crystal	symmetry	system	theory	result
monoclinic LuO7Si2Y	#5	uniaxially strained by -1.6% along [001]	r²SCAN	distance from Y to its farthest first-shell neighbor 2.340 Å; average Poisson strain 0.555 %
monoclinic GeO7SiY2	#8	uniaxially strained by -2% along [010]	r²SCAN	distance from Y to its farthest first-shell neighbor 2.334 Å; average Poisson strain 0.627 %
orthorhombic Y-Hf-Ta compound YHf2Ta	#25	-	GGA-PBE	distance from Y to its farthest first-shell neighbor 3.291 Å